First-principles data

Formula; System; Theory; Shift of the vacuum level by the adsorbate (relative to the adsorbate-free surface) [eV]
low-cristobalite SiO₂ (101) facet terminated by single silanols at 4.9/nm²; intact adsorbed SiMe3(NMe2), adsorbed at an areal density of 0.61/nm²; r2SCAN on r2SCAN+rVV10 geometries; -0.51